Within detailed balance with unit sticking on RPBE//rev-vdW-DF2, AlH2(N(CH3)2) adsorbate on the Al-terminated (10-11) surface of Ni2Al3 (remark: the same calculation in rev-vdW-DF2 missed its lab check on binding energies) is found to have a log10 k_des (s⁻¹) at 200 °C of -0.5, a log10 k_des (s⁻¹) at 300 °C of 2.7 and a log10 k_des (s⁻¹) at 400 °C of 4.9. Within detailed balance with unit sticking on RPBE//rev-vdW-DF2, I atom adsorbed on the Al-terminated NiAl(100) surface (remark: the same calculation in rev-vdW-DF2 missed its lab check on binding energies) is found to have a log10 k_des (s⁻¹) at 200 °C of -16.1, a log10 k_des (s⁻¹) at 300 °C of -10.9 and a log10 k_des (s⁻¹) at 400 °C of -7.3. CH3CH(CH3)NCHCH3* on Al/Cu-terminated θ-CuAl2(101) was studied in detailed balance with unit sticking on r2SCAN+rVV10//rev-vdW-DF2 (remark: the same calculation in rev-vdW-DF2 missed its lab check on binding energies), where its log10 k_des (s⁻¹) at 200 °C equals 4.1, its log10 k_des (s⁻¹) at 300 °C equals 6.6 and its log10 k_des (s⁻¹) at 400 °C equals 8.3.